Cd3O2Cl2 (#14); r²SCAN; shortest Cd–O distance: 2.12 angstrom; shortest Cd–Cl distance: 2.73 angstrom
IrBrCl6 (#15); r2SCAN+rVV10; shortest Ir–Cl distance: 2.28 angstrom; shortest Br–Cl distance: 2.39 angstrom
Cu2MgP4 (#70); r²SCAN; minimum P–P interatomic distance: 2.19 angstrom; shortest Cu–P distance: 2.35 angstrom; shortest Mg–P distance: 2.62 angstrom
NpU3Cs3S8 (#166); r2SCAN+rVV10; shortest U–S distance: 2.78 angstrom; shortest Np–S distance: 2.81 angstrom; shortest Cs–S distance: 3.50 angstrom
Li3HTe (Pm-3m); r²SCAN; shortest Li–H distance: 2.10 angstrom; shortest Li–Te distance: 2.97 angstrom
AlHfFe2 (#123); r²SCAN; shortest Fe–Al distance: 2.65 angstrom; shortest Fe–Hf distance: 2.65 angstrom
IrMnLiH6 (#216); r²SCAN; shortest Ir–H distance: 1.65 angstrom; shortest Li–H distance: 2.33 angstrom; shortest Mn–H distance: 2.33 angstrom
In2AuSr3Ba3 (#189); r²SCAN; shortest Sr–Au distance: 3.28 angstrom; shortest Ba–In distance: 3.73 angstrom